{"compound": "*RhF6 → *RhF5 + *F on CO*-precovered Rh(111), 7.9 CO* nm⁻²", "system": "1.01 nm² cell", "method": "optB88-vdW//rev-vdW-DF2", "remark": "the same calculation in rev-vdW-DF2 missed its lab check on clean surfaces' barriers; it binds differently on the clean surface", "ΔE_TS relative to the clean surface (gas-phase reference for both) [eV]": 1.20}
{"compound": "HCOOH(ads) → COOH(ads) + H(ads) on acetylacetonate-covered Ir(211) (1.6 ligands/nm²)", "system": "1.82 nm² cell, acac: acetylacetonate", "method": "rev-vdW-DF2", "remark": "this method missed its lab check on clean surfaces' barriers; the layer has a lower arrangement that the search missed; counts from the reactant's rearranged layer; the top may be too high, as its layer is in a higher form than the reactant's; the search may have missed a lower arrangement of the layer; the clean surface's cell may differ in width; the clean surface's value is doubtful", "ΔE_TS relative to the clean surface (gas-phase reference for both) [eV]": 0.27}